Calculated properties

Formula; Symmetry; Functional; Result
monoclinic Li3Fr2Br5; C2/m; r2SCAN+rVV10; "electron mass (along b) 0.32 m_e; electron mass (along a) 0.36 m_e; electron mass (normal to the ab plane) 0.38 m_e"
Sc3InO; Cmcm; DFT (r2SCAN); "permittivity at 633 nm (ε1) 0.28; permittivity at 633 nm (ε2) 21"